Calculated properties

crystal, space group, theory, result
BaLa₂(Te₃O₈)(TeO₃)₂, C2/c, r2SCAN meta-GGA, electron occupation of the 5p subshell per barium atom 5.9; band center ε_5p − E_VBM of occupied Ba states -10.64 eV; electron occupation of the 5d subshell per lanthanum atom 1.1; band center ε_5d − E_VBM of occupied La states -3.13 eV; electron occupation of the 4f subshell per lanthanum atom 0.2; band center ε_4f − E_VBM of occupied La states -2.09 eV
ZnGa₂Se₂S₂, C2, r2SCAN meta-GGA, electron occupation of the 3d subshell per zinc atom 10; band center ε_3d − E_VBM of occupied Zn states -6.30 eV; electron occupation of the 4s subshell per gallium atom 1.0; band center ε_4s − E_VBM of occupied Ga states -7.34 eV; electron occupation of the 4p subshell per gallium atom 1.7; electron occupation of the 4p subshell per selenium atom 4.6
Co2Ni3Pt2, C2/m, r2SCAN meta-GGA, electron occupation of the 3d subshell per cobalt atom 7.7; Co 3d-band center vs. E_F (occupied states) -2.86 eV; electron occupation of the 3d subshell per nickel atom 8.8; Ni 3d-band center vs. E_F (occupied states) -2.18 eV; electron occupation of the 5d subshell per platinum atom 9.0; Pt 5d-band center vs. E_F (occupied states) -4.07 eV
Fr2NaScBr6, Fm-3m, r²SCAN+rVV10, electron occupation of the 3d subshell per scandium atom 1.5; electron occupation of the 4p subshell per bromine atom 5.6; band center ε_4p − E_VBM of occupied Br states -1.22 eV
CaPdAuGa₂, I4̄m2, r2SCAN meta-GGA, electron occupation of the 4p subshell per gallium atom 2.5; Ga 4p-band center vs. E_F (occupied states) -3.03 eV
RbAc₂AlS₅, I4/mcm, r²SCAN+rVV10, electron occupation of the 3p subshell per sulfur atom 4.8; band center ε_3p − E_VBM of occupied S states -2.16 eV
C₇H₆ClNS, P2₁/c, r²SCAN+rVV10, electron occupation of the 2p subshell per carbon atom 2.7; band center ε_2p − E_VBM of occupied C states -5.15 eV; electron occupation of the 1s subshell per hydrogen atom 0.6; band center ε_1s − E_VBM of occupied H states -6.57 eV; electron occupation of the 2p subshell per nitrogen atom 4.0; band center ε_2p − E_VBM of occupied N states -6.03 eV
C₆H₄CuN₂O₁₀, C2/c, r²SCAN+U+rVV10, electron occupation of the 2p subshell per nitrogen atom 1.9; band center ε_2p − E_VBM of occupied N states -7.65 eV; electron occupation of the 1s subshell per hydrogen atom 0.3; band center ε_1s − E_VBM of occupied H states -7.70 eV
Pt₅AgZn₆, Cmmm, r2SCAN meta-GGA, electron occupation of the 5d subshell per platinum atom 9.3; Pt 5d-band center vs. E_F (occupied states) -3.51 eV; electron occupation of the 4d subshell per silver atom 9.8; Ag 4d-band center vs. E_F (occupied states) -5.60 eV; electron occupation of the 3d subshell per zinc atom 10; Zn 3d-band center vs. E_F (occupied states) -7.60 eV
Y₃FeGa₃Ge₂, P6̄2m, r2SCAN meta-GGA, electron occupation of the 4p subshell per gallium atom 2.2; Ga 4p-band center vs. E_F (occupied states) -3.29 eV; electron occupation of the 4s subshell per germanium atom 1.3; Ge 4s-band center vs. E_F (occupied states) -8.77 eV; electron occupation of the 4p subshell per germanium atom 3.0; Ge 4p-band center vs. E_F (occupied states) -2.68 eV
K₄Ba₂GeP₄, Cc, r²SCAN+rVV10, electron occupation of the 3p subshell per potassium atom 6.0; band center ε_3p − E_VBM of occupied K states -14.46 eV; electron occupation of the 5p subshell per barium atom 6.0; band center ε_5p − E_VBM of occupied Ba states -13.04 eV; electron occupation of the 4s subshell per germanium atom 1.3; band center ε_4s − E_VBM of occupied Ge states -8.89 eV
Y₆Ag₅Au, Cmmm, r2SCAN meta-GGA, electron occupation of the 4d subshell per yttrium atom 2.1; Y 4d-band center vs. E_F (occupied states) -2.02 eV; electron occupation of the 4d subshell per silver atom 9.7; Ag 4d-band center vs. E_F (occupied states) -5.24 eV; electron occupation of the 5d subshell per gold atom 9.6; Au 5d-band center vs. E_F (occupied states) -5.03 eV
Sc₄Zn₂GaAl, R3̄m, r2SCAN meta-GGA, electron occupation of the 3d subshell per scandium atom 2.0; Sc 3d-band center vs. E_F (occupied states) -1.70 eV; electron occupation of the 3d subshell per zinc atom 9.9; Zn 3d-band center vs. E_F (occupied states) -7.40 eV; electron occupation of the 4s subshell per gallium atom 1.3; Ga 4s-band center vs. E_F (occupied states) -6.63 eV
C10H13BiCl2O2, P-1, r²SCAN+rVV10, electron occupation of the 6p subshell per bismuth atom 1.7; band center ε_6p − E_VBM of occupied Bi states -2.64 eV; electron occupation of the 2p subshell per oxygen atom 4.3; band center ε_2p − E_VBM of occupied O states -4.36 eV; electron occupation of the 3p subshell per chlorine atom 5.5; band center ε_3p − E_VBM of occupied Cl states -1.60 eV
Bi₂FeO(SeO₃)₂Cl₃, P2₁/m, r²SCAN+U+rVV10, electron occupation of the 4p subshell per selenium atom 2.1; band center ε_4p − E_VBM of occupied Se states -5.11 eV; electron occupation of the 3p subshell per chlorine atom 5.5; band center ε_3p − E_VBM of occupied Cl states -1.67 eV; electron occupation of the 2p subshell per oxygen atom 4.9; band center ε_2p − E_VBM of occupied O states -3.21 eV
CrGeOS, Amm2, r²SCAN+rVV10, electron occupation of the 3d subshell per chromium atom 4.6; Cr 3d-band center vs. E_F (occupied states) -2.69 eV; electron occupation of the 4s subshell per germanium atom 1.6; Ge 4s-band center vs. E_F (occupied states) -7.37 eV; electron occupation of the 4p subshell per germanium atom 1.6; Ge 4p-band center vs. E_F (occupied states) -4.34 eV
Sc5IrGa2, I4/mcm, r2SCAN meta-GGA, electron occupation of the 3d subshell per scandium atom 1.7; Sc 3d-band center vs. E_F (occupied states) -1.55 eV; electron occupation of the 5d subshell per iridium atom 8.1; Ir 5d-band center vs. E_F (occupied states) -2.61 eV; electron occupation of the 4s subshell per gallium atom 1.2; Ga 4s-band center vs. E_F (occupied states) -6.49 eV
MnAu6Ge, I4/mmm, r2SCAN meta-GGA, electron occupation of the 3d subshell per manganese atom 5.4; Mn 3d-band center vs. E_F (occupied states) -3.45 eV; electron occupation of the 5d subshell per gold atom 9.7; Au 5d-band center vs. E_F (occupied states) -4.47 eV; electron occupation of the 4s subshell per germanium atom 1.8; Ge 4s-band center vs. E_F (occupied states) -7.88 eV
AgAu₅Sb₆, C2/m, r2SCAN meta-GGA, electron occupation of the 4d subshell per silver atom 9.8; Ag 4d-band center vs. E_F (occupied states) -4.92 eV; electron occupation of the 5d subshell per gold atom 9.6; Au 5d-band center vs. E_F (occupied states) -4.92 eV; electron occupation of the 5s subshell per antimony atom 1.9; Sb 5s-band center vs. E_F (occupied states) -9.30 eV
Mn₆Ni₁₆P₇, Fm3̄m, r2SCAN meta-GGA, electron occupation of the 3d subshell per manganese atom 5.6; Mn 3d-band center vs. E_F (occupied states) -3.28 eV; electron occupation of the 3d subshell per nickel atom 8.9; Ni 3d-band center vs. E_F (occupied states) -2.59 eV; electron occupation of the 3p subshell per phosphorus atom 3.9; P 3p-band center vs. E_F (occupied states) -6.08 eV
ScRu₂Ge, P4/mmm, r2SCAN meta-GGA, electron occupation of the 4p subshell per germanium atom 2.8; Ge 4p-band center vs. E_F (occupied states) -3.90 eV
KBr·H₂O, Pmma, r²SCAN+rVV10, electron occupation of the 3p subshell per potassium atom 6.0; band center ε_3p − E_VBM of occupied K states -11.20 eV; electron occupation of the 2p subshell per oxygen atom 5.1; band center ε_2p − E_VBM of occupied O states -3.55 eV; electron occupation of the 1s subshell per hydrogen atom 0.4; band center ε_1s − E_VBM of occupied H states -6.37 eV
Cu₂AuAsS₄, I4̄2m, r2SCAN meta-GGA, electron occupation of the 3d subshell per copper atom 9.7; Cu 3d-band center vs. E_F (occupied states) -2.35 eV; electron occupation of the 5d subshell per gold atom 9.7; Au 5d-band center vs. E_F (occupied states) -3.79 eV; electron occupation of the 4s subshell per arsenic atom 1.5; As 4s-band center vs. E_F (occupied states) -13.46 eV
CaPtV₂O₈, P3̄m1, r2SCAN meta-GGA, electron occupation of the 5d subshell per platinum atom 7.4; band center ε_5d − E_VBM of occupied Pt states -3.98 eV; electron occupation of the 3d subshell per vanadium atom 3.0; band center ε_3d − E_VBM of occupied V states -3.68 eV; electron occupation of the 2p subshell per oxygen atom 4.8; band center ε_2p − E_VBM of occupied O states -2.99 eV